r2SCAN gives polar orthorhombic (Pca21) HfO2 with La on 6.25% of the cation sites and compensating vacancies on 1.56% of the O sites (clamped to the polar phase's (001) plane at 0% biaxial strain, in its own lowest orientation, one quasi-random Hf30La2O63 cell) (remark: not checked against measurements) a shortest edge of the pseudocubic cell of 5.057 Å, a middle edge of the pseudocubic cell of 5.107 Å and a longest edge of the pseudocubic cell of 5.281 Å.
HSE06 gives the V(In)-Te(As) complex in CuAu-I ordered In0.5Ga0.5As (ordered phase of the alloy, minimum-energy defect configuration at each q) (remark: the spin is unsure; not checked against measurements) a relaxation volume (charge 0) of -11.4 Å³, a slope of the formation energy with tensile biaxial strain in the (001) plane (charge 0) of 123 meV/%, a slope of the formation energy with tensile strain under uniaxial stress along [100] of the tetragonal cell (charge 0, minimum over orientations) of 49 meV/% and a slope of the formation energy with tensile strain under uniaxial stress along [100] of the tetragonal cell (charge 0, maximum over orientations) of 71 meV/%.
LAK ΔSCF on r²SCAN geometries predicts that an In atom (neighbours O at 2.07, 2.08 and 2.09 Å; H at 1.71 Å; nearest metal Zn at 3.05 Å; 1.71 Å from the defect) at an O vacancy holding one H (charge -1; as H on metal; the missing O was bonded to 3 In and 1 Ga; nearest metals Ga at 1.6 Å, In at 1.8 Å, In at 2.3 Å, In at 2.7 Å and In at 3.4 Å) in amorphous In-Ga-Zn oxide (In:Ga:Zn = 3:1:1) (remark: not checked against measurements; a learned potential made the glass; metals trap two of the electrons, and in HSE06 such forms are almost never as stable as charge +1; without the cell's charged background, about 0.2 eV higher per unit of positive charge) has a core-level In 3d binding-energy shift (relative to its element's mean in the defect-free film) of -0.11 eV.
LAK on r²SCAN geometries gives an O atom (bonded to 4 Zn; 2.40 Å from the defect) at interstitial H (charge +1; as a hydroxyl; nearest metals Zn at 2.4 Å, In at 2.5 Å, Zn at 2.5 Å, In at 2.9 Å and Zn at 3.1 Å) in non-crystalline In-Zn oxide of metal composition In:Zn = 2:1 (remark: such values missed their lab check; a learned potential made the glass) a quadrupole coupling C_Q of ¹⁷O of 2.47 MHz.
PBEsol ΔSCF on r²SCAN+rVV10 geometries gives a Mo atom (bonded to 4 N, and to 3 Mo of the surface) of intact adsorbed Mo(NMe2)4 on clean Mo(110) surface (at a coverage of 0.89/nm²) (remark: its lab check passed, but had no case like this; partly dissociated, with a bond stretched by over 18%; less sure for a transition metal in a compound) a core-level Mo 3d5/2 binding energy (from the Fermi level, calibrated to one measured line) of 228.22 eV and a core-level Mo 3d5/2 binding-energy shift (relative to the substrate's own line) of 0.33 eV.
r2SCAN gives an In atom (bonded to 6 O; 3.84 Å from the defect) at an O vacancy (charge 0; the missing O was bonded to 1 In and 2 Ga; nearest metals Ga at 1.5 Å, Ga at 1.7 Å, In at 2.2 Å, Ga at 3.5 Å and Ga at 3.6 Å) in non-crystalline In-Ga oxide of metal composition In:Ga = 1:5 (remark: not checked against measurements; a learned potential made the glass; with the core hole its sign may differ) an initial-state In 1s binding-energy shift (relative to its element's mean in the defect-free film) of 0.39 eV and an initial-state In 1s binding-energy shift (relative to the same atom without the defect) of 0.22 eV.
HSE06 on r²SCAN geometries predicts that an O atom (bonded to 4 Zn; 3.97 Å from the defect) at interstitial H (charge +1; as a hydroxyl; nearest metals Zn at 2.4 Å, Zn at 2.4 Å, Zn at 2.5 Å, Zn at 2.7 Å and In at 2.7 Å) in amorphous In-Ga-Zn-O (In:Ga:Zn = 1:1:4) (remark: such values missed their lab check; a learned potential made the glass) has a quadrupole coupling C_Q of ¹⁷O of 4.01 MHz.
r2SCAN predicts that an O atom (bonded to 4 In; 3.45 Å from the defect) at an O vacancy holding one H (charge +1; as H on metal; the missing O was bonded to 2 In and 1 Ga; nearest metals Ga at 1.7 Å, In at 2.1 Å, In at 2.3 Å, Ga at 3.4 Å and Ga at 3.5 Å) in amorphous In-Ga oxide (In:Ga = 1:2) (remark: such values missed their lab check; a learned potential made the glass) has a quadrupole coupling C_Q of ¹⁷O of 4.86 MHz and a field-gradient asymmetry η of 0.13.
HSE06 ΔSCF gives a Hf atom (bonded to 6 O at 2.07 to 2.37 Å; 2.5 Å from the defect's centre; 3.5 Å into the amorphous HfO2 from the interface) at an O vacancy (charge -2; spin moment 2 μB; 5.1 Å into the amorphous HfO2 from the interface) in a stack of amorphous HfO2 on amorphous Al2O3 (remark: atoms' shifts narrowly missed their lab check; one small model of the interface; the mean of any spin-split line; includes a wider rearrangement of the stack; the frozen core made Hf's shifts 21% too large in test molecules) a core-level Hf 4f binding-energy shift (relative to the same atom without the defect) of -2.19 eV.
harmonic transition-state theory on rev-vdW-DF2 gives the dissociation of adsorbed CCH2CHCC into adsorbed CCHCHCC and H on Ir(100) (remark: this method missed its lab check on barriers) a log10 of the forward rate constant in s⁻¹ (200 °C) of 5.6, a log10 of the forward rate constant in s⁻¹ (300 °C) of 7.0, a log10 of the forward rate constant in s⁻¹ (400 °C) of 7.9 and a log10 of the backward rate constant in s⁻¹ (300 °C, per site at unit coverages) of 4.3.
RPBE on r²SCAN+rVV10 geometries gives free-standing h-BN monolayer with one hexagonal ring removed and its 6 rim atoms each terminated with one H, plus one Fe adatom (remark: not checked against measurements; assumes that the spin changes freely) a barrier to pass through the sheet from where it lands of 0.37 eV.
PBEsol gives the band of the antisymmetric Si-O stretch of OH bonded to Si (mixed with the bend of OH bonded to Si; one mode per cell) at the reacting site before the step O-H* + (O)2Hf(C5H5)(NMe2)* → (O)3Hf(C5H5)* + HNMe2 (earlier: HfCp(NMe2)3 binds at O-H and loses NMe2 as HNMe2, then the grafted group loses NMe2 as HNMe2 to another O-H) on OH-terminated amorphous SiO2 (4.1 OH nm⁻²) (1.5 nm² supercell) (remark: not checked against measurements; one small patch, and a learned potential made the glass) an infrared intensity (per cell, field normal to the surface) of 7.7 km/mol.
r²SCAN+rVV10 gives layered hexagonal (held flat) AlN with Zn on 16.7% of the cation sites and Hf on 16.7% of the cation sites (clamped to the wurtzite phase's (0001) plane at +1% biaxial strain, one quasi-random Al32Zn8Hf8N48 cell) a mean Bader charge of Al of 2.52 e, a mean Bader charge of Zn of 1.12 e, a mean Bader charge of Hf of 2.33 e and a mean Bader charge of N of -2.25 e.
HSE06 on r²SCAN geometries predicts that O-doped SiGe (F-43m, 6.25% of Ge sites substituted, 1.5×10²¹ cm⁻³) (ordered alloy, periodic array of neutral dopants, at the undoped r2SCAN lattice, site symmetry mm2, no spin-orbit coupling) (remark: not checked against measurements; the host is distorted throughout the cell) has a shift of the conduction band edge on doping (aligned at the host's cores) of -0.036 eV, a spectral weight kept by the conduction band edge of 84 % and a share of the conduction band edge on O of 2.9 %.
r²SCAN ΔSCF on r²SCAN+rVV10 geometries predicts that an O atom (in C11H10Co2O5; bonded to C; O-C 1.14 Å) of the adsorbed product of the step CCTBA → CO* + C11H10Co2O5* (CCTBA dissociates at its Co-C bond) on clean Co(0001) surface (at a coverage of 1.19/nm²) (remark: not checked against measurements; the product may have lower forms) has an initial-state part of the O 1s shift (relative to O bonded to C in gaseous CCTBA, after adding the adsorbate-free surface's work function) of 0.17 eV.
LC-ωPBE-D3(BJ)/SMD//B3LYP-D4 predicts that Ge–Ge bond scission in Ge(OH)3-GeH3 (Ge cluster model) by aqueous HF2⁻ in the presence of NH4⁺ (1 M pre-complexed etchant, +3 explicit H2O, associative route) (remark: this method missed its lab check; the change with temperature is unreliable; ωB97M-V's barriers for Ge and SiGe are far above those from measured etch rates) has a log10 of the Eyring rate per bond in s⁻¹ (80 °C, 1 mol/L of preassociated etchant) of -12.8.
ωB97M-V/SMD//B3LYP-D4 gives the first transition state in the aqueous cleavage of the Si-C bond of SiF3-CH2F (a cluster model of a low-k film, as made or after a plasma) by water (3 further explicit waters, in pure water, associative path; at this point: Si-O forms and H transfer) a Si-C Wiberg bond order (bond to the leaving group) of 0.77, an intrinsic atomic orbital charge on the central Si of 1.99 e, an intrinsic atomic orbital charge on the leaving C of -0.38 e and a Si-O Wiberg bond order (forming bond) of 0.15.
r²SCAN with semicore states gives an O atom (bonded to 2 Ga and 1 Zn at 1.83 to 2.03 Å) in non-crystalline Ga-Zn oxide of metal composition Ga:Zn = 5:1 (non-defective cell, melt-quench realization 3) (remark: such values missed their lab check; a learned potential made the glass) a quadrupole coupling C_Q of ¹⁷O of 5.73 MHz.
LAK on r²SCAN geometries predicts that an O atom (bonded to 1 In and 2 Ga; 3.78 Å from the defect) at interstitial H (charge -1; as a hydroxyl; nearest metals Zn at 2.3 Å, Zn at 2.4 Å, Ga at 2.6 Å, In at 2.6 Å and In at 3.0 Å) in amorphous In-Ga-Zn-O (In:Ga:Zn = 1:3:2) (remark: such values missed their lab check; a learned potential made the glass; metals trap two of the electrons, and in HSE06 such forms are almost never as stable as charge +1) has a quadrupole coupling C_Q of ¹⁷O of 4.60 MHz.
HSE06 gives the V(O)-Ta(Hf) complex in ordered Hf0.5Zr0.5O2 (No. 7) (ordered phase of the alloy, minimum-energy defect configuration at each q) (remark: not checked against measurements) a relaxation volume (charge +1, Fermi level at the valence band top) of -5.3 Å³, a relaxation volume (charge +1, Fermi level at the conduction band bottom) of -3.5 Å³, a slope of the formation energy with tensile biaxial strain in the (001) plane (charge +1, Fermi level at the valence band top) of 59 meV/% and a slope of the formation energy with tensile strain under uniaxial stress along [100] (charge +1, Fermi level at the valence band top) of -5 meV/%.
PBEsol on r²SCAN+rVV10 geometries gives a self-standing TiO2(111) film of 4 cationic layers derived from the bulk brookite structure (orientation given for a 9.2 × 5.4 × 5.1 Å bulk cell, each surface carrying 4 adsorbed HF per 74 Å²) (remark: not checked against measurements) a surface energy (mean of both faces, relative to the crystal and free HF at 0 K) of -0.37 J/m² and an energy change from the bare film (per HF taken up, negative if favorable) of -1.456 eV.
HSE06 on r²SCAN+rVV10 geometries predicts that polar orthorhombic HfO2 (space group 29) with cation-site Ca at 6.25% and compensating O vacancies on 3.12% of the O sublattice (coherent with the (001) plane of the polar phase at +2% biaxial strain, in its own most stable orientation, one SQS supercell (Hf30Ca2O62)) (remark: not checked against measurements) has a highest filled level relative to the polar Pca21 film's (aligned at the anions) of -0.02 eV and a lowest empty level relative to the polar Pca21 film's (aligned at the anions) of 0.04 eV.
RPBE-D3//r²SCAN+rVV10 predicts that H2O2 on Cl-terminated Si(111), all top-layer Si dangling bonds capped by Cl (molecularly adsorbed at 0.87 per nm²) (remark: not checked against measurements; at best metastable, as a reacted form is lower in r2SCAN+rVV10) has an adsorption energy (negative if bound) of -0.16 eV.
r2SCAN gives Ir solute in Al3Ru2 (No. 139) (rich limits from the elemental reference phases or the onset of spontaneous vacancy formation, neglecting secondary compound phases) (remark: this method missed its lab check) an equilibrium activation energy of diffusion by Ru vacancies, from its most stable site (Ru-rich) of 6.10 eV and an equilibrium activation energy of diffusion by Ru vacancies, from its most stable site (Al-rich) of 4.18 eV.
binary-encounter-Bethe (BEB) theory on G0W0 levels//ωB97X-D3(BJ) gives gaseous PMe2(tBu) (name: (tert-butyl)dimethylphosphine) (remark: not checked against measurements) a total electron-impact ionization cross section at 70 eV of 22.5 Å², a total electron-impact ionization cross section at 100 eV of 21.5 Å², a total electron-impact ionization cross section at 200 eV of 16.6 Å², a total electron-impact ionization cross section at 500 eV of 9.54 Å² and a total electron-impact ionization cross section at 1000 eV of 5.73 Å².
r²SCAN+rVV10 predicts that a W(i) center in ordered AlSb0.5As0.5 (No. 115) (atomically ordered alloy) (remark: the spin is unsure; a lower state may be missing) has a unpaired electrons (charge +2) of 2, a unpaired electrons (charge +1) of 1, a unpaired electrons (charge 0) of 0.0, a local moment on the W atom (charge +2, in its PAW sphere) of 1.38 μB and a local moment on the W atom (charge +1, in its PAW sphere) of 0.71 μB.
r²SCAN+rVV10 predicts that bare GaN(10-10) following hydrogen adsorption, 12.2 × 10¹⁴ cm⁻² H added (surface unit cell of 0.99 nm²) has a mean Bader charge before the modification (surface N bonded to 1 H of the added atoms) of -1.59 e, a mean Bader charge after the modification (surface N bonded to 1 H of the added atoms) of -1.49 e, a mean length of the intact back bonds to Ga before the modification (surface N bonded to 1 H of the added atoms) of 1.858 Å and a mean length of the intact back bonds to Ga after the modification (surface N bonded to 1 H of the added atoms) of 1.953 Å.
r2SCAN predicts that a Ga vacancy near the interface of SiO2 on GaN(1-100) (3.4 Å into the GaN from interface 2, at a site bonded to 4 N) (remark: one site in one model; the same calculation in HSE06 missed its lab check) has an effective correlation energy U (charge -1) of 0.40 eV and an effective correlation energy U (charge -2) of 0.56 eV.
r²SCAN+rVV10 gives an α-In2Se3-type monolayer of GaInSeTe2 with Te-Ga-Se-In-Te stacking from the bottom (reversed polarity (4-fold metal at top), cell clamped to the polar one (4-fold metal at bottom)) (remark: not checked against measurements; the reversed form is unstable) an electrostatic potential step (vacuum above minus below) of 0.846 V.
ωB97X-D3(BJ) predicts that gaseous NbF4(OiPr)⁺ (doublet, cation of: tetrafluoro(isopropoxo)niobium) (remark: the ion is at best metastable) has a highest Hirshfeld spin population on one F atom of 0.01 and a Hirshfeld spin population on the isopropoxo ligand of 0.97.
r2SCAN predicts that the Ga(Al)-B(Al) complex in wurtzite AlN (charge +1, C1 symmetry, atom: the defect's B, with 3 N as neighbours) has a single-atom (Einstein) wavenumber (stiffest axis, with all other atoms held) of 822 cm-1, a single-atom (Einstein) wavenumber (middle axis, with all other atoms held) of 810 cm-1 and a single-atom (Einstein) wavenumber (softest axis, with all other atoms held) of 644 cm-1.
LC-ωPBE-D3(BJ)/SMD//B3LYP-D4 predicts that F⁻-induced Si–Si bond scission in the silicon model cluster Si(SiH3)(OH)2–SiH3 in water (1 M etchant, no further explicit water, associative path) (remark: this method missed its lab check; with so few waters the separated reactants lie too high, so the etchant seems too reactive) has a Gibbs energy of the product complex relative to the separated reactants (25 °C) of -122.6 kJ/mol.